CoSc₂ZrO₆ (P-1) | r²SCAN+U | formation energy: -3.34 eV per atom
LiSn2As2 (R-3m) | rev-vdW-DF2 | formation energy: -0.28 eV per atom
ZrMoO₄ (P2₁/c) | r²SCAN | density: 6.01 g/cm³ | energy above competing phases: 34 meV/atom | cohesive energy: 6.67 eV/atom | states at Fermi level: 0.08 per eV per atom
VSiO₃ (Cmcm) | r²SCAN+U | volume: 9.7 Å³ per atom
NiSc2O5 (P-1) | r²SCAN+U | density: 4.22 g/cm³ | energy above competing phases: 88 meV/atom
LiYZr₂N₄ (R-3m) | r²SCAN+rVV10 | formation energy: -1.78 eV per atom
ZnGaSnSb3 (Cm) | r²SCAN+rVV10 | volume: 30.2 Å³ per atom
Sn₅Ge₄ (C2/m) | r²SCAN | computed band gap: 0.00 eV
TeS₂ (P2/c) | r²SCAN+D4 | formation energy: 0.07 eV per atom
SrBi2NiSe5 (C2/m) | r²SCAN | density: 6.51 g/cm³ | energy above competing phases: 97 meV/atom | cohesive energy: 3.38 eV/atom
YCo4Si2 (P42/mnm), (201) surface | r²SCAN | work function: 4.09 eV
LaPtC2 (Amm2) | r²SCAN | volume: 15.6 Å³ per atom
AlVBO₅ (P2₁/c) | r²SCAN+U | formation energy: -2.79 eV per atom
CuF (Pnma) | r²SCAN+U | density: 5.90 g/cm³
HoMnPS (P3m1) | r²SCAN+rVV10 (remark: 4f levels left out) | computed band gap: 0.00 eV
LaRuSi (P4/nmm) | r²SCAN+rVV10 | density: 6.98 g/cm³ | cohesive energy: 6.08 eV/atom | states at Fermi level: 0.73 per eV per atom
Rb₃KAl₄F₁₆ (P-4) | r²SCAN | formation energy: -3.58 eV per atom
Mn₂NbAl (331) surface (Fm-3m) | r²SCAN | surface energy: 2.01 J/m²
BaCuO₂ (Pnma) | HSE06 | mean altermagnetic splitting in HSE06: 0.006 eV
Sr₃Ni₈B₈ (C2/m), double counting: fixed, bands: pbesol, kelvin: 600 | PBEsol+DMFT at 600 K with a fixed double counting, paramagnetic | paramagnet's gap by DMFT: 0.0 eV | mass enhancement by DMFT: 1.17 | electronic heat capacity coefficient γ by DMFT, per formula unit: 15.5 mJ/(mol K²) | paramagnet's largest lasting local moment along one axis by DMFT: 0.04 μB | largest instantaneous local moment along one axis by DMFT: 1.04 μB
La₂PdAs₂ (P6₃/mmc) | r²SCAN | bulk modulus: 86 GPa
Rb2TiNbSe4 (P3m1) | r²SCAN+rVV10 | volume: 24.2 Å³ per atom
AgHg₆InSi₄O₄F₂₄ (P1) | r²SCAN | formation energy: -2.38 eV per atom
MgHfZn₂ (R3m) | r²SCAN | largest atomic moment: 0.60 μB | magnetisation: 0.05 T | size of the spin polarisation at Fermi level: 12 % | lead of parallel spins over the best other order: 8 meV per magnetic atom